First-principles data

Task: estimate the HSE06 hybrid DFT result for orthorhombic Fr2AgF4 [No. 64].
Answer: sizes of the largest moments within atomic spheres (Ag) 0.60 μB and sizes of the largest moments within atomic spheres (F) 0.10 μB

Q: What does HSE06 hybrid DFT give for monoclinic Cu4VCl6F [No. 8]?
A: The sizes of the largest moments within atomic spheres (V) is 1.85 μB.

Task: estimate the HSE06 hybrid DFT result for monoclinic BaYCr2O8 [No. 5].
Answer: sizes of the largest moments within atomic spheres (Cr) 0.75 μB

Task: estimate the HSE06 hybrid DFT result for Cs2Cr(SO4)2·6H2O [P21/c].
Answer: sizes of the largest moments within atomic spheres (Cr) 3.20 μB

Task: estimate the HSE06 hybrid DFT result for triclinic MnTi3Sb2(PO4)6 [No. 1].
Answer: sizes of the largest moments within atomic spheres (Mn) 4.13 μB and sizes of the largest moments within atomic spheres (Ti) 0.72 μB

Task: estimate the HSE06 hybrid DFT result for monoclinic SrCr(AsO4)2 [No. 12].
Answer: sizes of the largest moments within atomic spheres (Cr) 1.71 μB

Task: estimate the HSE06 hybrid DFT result for rhombohedral Mg3MnCl8 [No. 166].
Answer: sizes of the largest moments within atomic spheres (Mn) 4.50 μB

Q: What does HSE06 hybrid DFT give for trigonal PbFeNpO6 [No. 163]?
A: The sizes of the largest moments within atomic spheres (Fe) is 4.01 μB and the sizes of the largest moments within atomic spheres (O) is 0.11 μB.